Simulation summary

[Pb(NH2OH)(H2O)5]²⁺(aq), distorted pentagonal pyramidal, singlet, ligand bound by 1 O on N, protonated at amine N; ligand, in any protonation state: hydroxylamine
functional: B3LYP-D4/C-PCM with no outer waters
bond length from Pb to the ligand's O on N: 2.342 Å
minimum Pb–O(H2O) bond distance: 2.611 Å
longest Pb–O(aqua) distance: 2.831 Å